{"compound": "4H-SiC", "space_group": "P63mc", "system": "Mg on Si's site next to interstitial C, on the quasi-cubic site of Si, net spin 1 μB at charge +1 and 0 μB at charge 0, in a metastable form at charge 0", "method": "HISS", "remark": "it has rearranged away from the named sites; such values missed their lab check", "relaxation energy in charge state +1, from the equilibrium geometry of charge state 0 [eV]": 0.84, "mean number of phonons emitted (Huang–Rhys factor) on relaxing in charge state +1 from the charge 0 geometry": 15, "ħΩ (charge +1, +1/0 configuration coordinate) [meV]": 52, "relaxation energy in charge state 0, from the equilibrium geometry of charge state +1 [eV]": 0.70, "mean number of phonons emitted (Huang–Rhys factor) on relaxing in charge state 0 from the charge +1 geometry": 12, "ħΩ (charge 0, +1/0 configuration coordinate) [meV]": 52}
{"compound": "bare Ir(111)", "system": "gain peak (mostly the antisymmetric C-H stretch of CH3 bonded to Ga) in the infrared difference spectrum (after less before, reacting groups only, field normal to the surface, 20 cm-1 line width) of the step GaMe3 → GaMe2* + Me*, 1.0 nm² cell", "method": "r2SCAN+rVV10", "remark": "such values missed their lab check in r2SCAN+rVV10; the product may have lower forms", "harmonic wavenumber [cm-1]": 3115}
{"compound": "Si(NH2)(OH)2-NHSiH3 cluster (model of silicon nitride) at the second transition state of aqueous Si-N cleavage by H3PO4 with H3O⁺", "system": "3 further explicit waters, etchant at 1 mol/L, its parts already together, associative path; at this point: H transfer", "method": "ωB97M-V/SMD//B3LYP-D4", "WBI of the Si–N bond to the leaving group": 0.63, "intrinsic atomic orbital (IAO) charge on the Si center [e]": 1.83, "intrinsic atomic orbital (IAO) charge of the departing nitrogen [e]": -1.08}
{"compound": "the reaction Mo(NH2)(CO)5* → Mo(NH2)(CO)4* + CO* on Mo/N-terminated β-Mo2N(001)", "method": "harmonic transition-state theory on optB88-vdW//rev-vdW-DF2", "remark": "the same calculation in rev-vdW-DF2 missed its lab check on barriers; only an estimate, as no saddle converged", "log10(kf/s⁻¹) at 200 °C": 11.9, "log10(kf/s⁻¹) at 300 °C": 12.1, "log10(kf/s⁻¹) at 400 °C": 12.2}